{"formula": "clean (110) facet of Mo", "case": "reaction Mo(MeCp)(CO)2(NO) → Mo(MeCp)(CO)2* + NO* (Mo(MeCp)(CO)2(NO) = dicarbonyl(methylcyclopentadienyl)(nitrosyl)molybdenum), simulation cell cross-section 1.12 nm²", "xc": "r2SCAN+rVV10", "remark": "not checked against measurements", "reaction energy (from the separated reactants to the adsorbed products, with the surface annealed) [eV]": -5.41}
{"formula": "Ir(111) at a terrace loading of 1.0 F/nm²", "case": "etch step *Ir + *F → IrF(g) (the Ir is an adatom, and takes F from the terrace), 1.02 nm^2 surface supercell", "xc": "rev-vdW-DF2//r2SCAN+rVV10", "remark": "not checked against measurements; another form of the site takes a further ligand with no barrier; its electronic state is in doubt", "reaction energy (to the adsorbed products, before desorption) [eV]": -0.16, "reaction energy (to the adsorbed product in its lowest form found) [eV]": -1.42}
{"formula": "*CNH2 → *CNH + *H on Al3Ta(110) (Al-terminated)", "xc": "rev-vdW-DF2", "remark": "not checked against measurements", "reaction energy (each species adsorbed separately) [eV]": 0.33}
{"formula": "bare Ru(0001)", "case": "reaction HfCp(NMe2)3 → Hf(C5H5)(NMe2)2* + NMe2* (HfCp(NMe2)3 = (cyclopentadienyl)tris(dimethylamido)hafnium) at a full inhibitor layer of trimethoxy(propyl)silane (bound by Si(nPr)(OMe)3 → SiC6H15O3* + ½ H2; 1.9 per nm²), 1.57 nm² cell", "xc": "r2SCAN+rVV10", "remark": "not checked against measurements; a product has no bond to the surface, and might desorb; the inhibitors move aside, over an unknown barrier", "reaction energy (from the separated reactants to the adsorbed products) [eV]": 1.26}
{"formula": "a-SiO2 surface terminated by 4.1 Si-CH3 nm⁻²", "case": "reaction RuO4 → RuO4* (with its Ru=O added across a bond of the surface's Si, which opens), simulation cell cross-section 1.45 nm²", "xc": "optB88-vdW//r2SCAN+rVV10", "remark": "not checked against measurements; may include the release of crowding strain; one patch of a glass that a learned potential made; the slab may have a lower form", "reaction energy (from the separated reactants to the adsorbed products) [eV]": 0.35}
{"formula": "β-Si3N4(0001) surface terminated with 6.0 OH nm⁻² and 6.0 NH nm⁻²", "case": "reaction Ru(acac)2(CO)2 → Ru(acac)2(CO)* + CO (Ru(acac)2(CO)2 = bis(acetylacetonato)dicarbonylruthenium), simulation cell cross-section 1.50 nm²", "xc": "r2SCAN+rVV10", "remark": "not checked against measurements; the slab has a lower form", "reaction energy (from the separated reactants to the adsorbed products) [eV]": 0.34, "reaction energy (from the separated reactants to the separated products) [eV]": 0.54, "desorption energy of the gaseous product [eV]": 0.20}
{"formula": "Rh(111)-mediated conversion of the SiOC(CH3)(CHC(CH3)(O)) adsorbate to acetylacetonate and Si adspecies", "case": "acac: acetylacetonate", "xc": "optB88-vdW//rev-vdW-DF2", "remark": "not checked against measurements", "reaction energy (each species adsorbed separately) [eV]": 0.29}
{"formula": "W(110) at a terrace loading of 8.0 O/nm²", "case": "etch step *WO2 + *O → WO3(g) (the W is an adatom, and takes O from the terrace), 1.13 nm^2 surface supercell", "xc": "rev-vdW-DF2//r2SCAN+rVV10", "remark": "not checked against measurements", "reaction energy (to the separated products) [eV]": 5.31, "reaction energy (to the adsorbed products, before desorption) [eV]": 0.15, "desorption energy of the gaseous product [eV]": 5.16, "reaction energy (to the adsorbed product in its lowest form found) [eV]": 0.00, "desorption energy of the gaseous product (from its lowest adsorbed form found) [eV]": 5.30}
{"formula": "a-Al2O3 with an OH site density of 7.2 sites/nm²", "case": "reaction O-[C2H6ClSi]* + MoCl5 → O-MoCl4* + [C2H6ClSi]Cl at a full inhibitor layer of dichlorodimethylsilane (bound by SiMe2Cl2 + H* → SiC2H6Cl* + HCl; 3.6 per nm²), less one molecule per cell,, simulation cell cross-section 1.11 nm²", "xc": "rev-vdW-DF2//r2SCAN+rVV10", "remark": "not checked against measurements; one patch of a glass that a learned potential made; the slab has a lower form", "reaction energy (from the separated reactants to the adsorbed products) [eV]": -0.70}
{"formula": "clean (111) facet of Cu", "case": "reaction [C2H3O2]* + Ru(dmbd)(CO)3 → [C2H3O2]Ru(dmbd)(CO)2* + CO (Ru(dmbd)(CO)3 = tricarbonyl(2,3-dimethylbutadiene)ruthenium) at a full inhibitor layer of acetic acid (bound by AcOH → C2H3O2* + ½ H2; 6.7 per nm²), less one molecule per cell,, simulation cell cross-section 1.48 nm²", "xc": "rev-vdW-DF2//r2SCAN+rVV10", "remark": "not checked against measurements", "reaction energy (from the separated reactants to the adsorbed products) [eV]": 0.96, "reaction energy (from the separated reactants to the separated products) [eV]": 1.07}
{"formula": "surface reaction SiH3Br(ads) → SiH2Br(ads) + H(ads) on C49-TiSi2(021) with Si termination (lattice parameters a < c < b)", "xc": "optB88-vdW//rev-vdW-DF2", "remark": "not checked against measurements", "reaction energy (each species adsorbed separately) [eV]": -1.05}
{"formula": "CCC* → C2* + C* reaction on aluminum-terminated θ-CuAl2(001)", "xc": "r2SCAN+rVV10//rev-vdW-DF2", "remark": "not checked against measurements; the surface itself rearranges", "reaction energy (each species adsorbed separately) [eV]": 0.17}
{"formula": "dissociation of adsorbed SiHI2 into adsorbed SiI2 and an adsorbed H atom on Si-terminated MnP-type RhSi(011) (axes b < a < c)", "xc": "optB88-vdW//rev-vdW-DF2", "remark": "not checked against measurements", "reaction energy (each species adsorbed separately) [eV]": -0.23}
{"formula": "hydroxylated m-ZrO2(-111) with 4.5 bridging OH/nm²", "case": "reaction HfCp(OMe)3 → Hf(C5H5)(OMe)2* + OMe* (with one of the surface's OH pulled off it and onto the Hf; HfCp(OMe)3 = (cyclopentadienyl)trimethoxohafnium), simulation cell cross-section 1.33 nm²", "xc": "ωB97M-V//r2SCAN+rVV10", "remark": "not checked against measurements; the product is barely a minimum", "reaction energy (from the separated reactants to the adsorbed products) [eV]": -2.54}